gas-phase reaction NbI4 → NbI3 + I; r²SCAN-D4//PBE0-D3(BJ) (remark: not checked against measurements); BDE at 298 K: 278.4 kJ/mol